When ordered ZnS$_{0.5}$Se$_{0.5}$ [Pm, no. 6] is calculated with r²SCAN, the length of lattice vector a is 6.767 angstrom, the unit cell dimension b is 3.902 angstrom, the lattice parameter c is 12.79 angstrom, the volumetric mass density is 4.756 g/cm^3, the nearest-neighbor distance averaged over all atoms is 2.363 angstrom and the angle β between the conventional lattice vectors a and c is 90.01 degrees.